First-principles data

According to r2SCAN molecular dynamics, one impact of a neutral 25 eV O atom on bare Cu(111) (incident along the normal, on a line that passes 0.71 Å from Cu at the top and 1.90 Å from Cu at the top, slab at 0 K) (remark: the total energy wasn't well conserved; one trajectory, not a mean) has a maximum recoil energy E<sub>r</sub>,max of Cu slab atoms of 8.48 eV.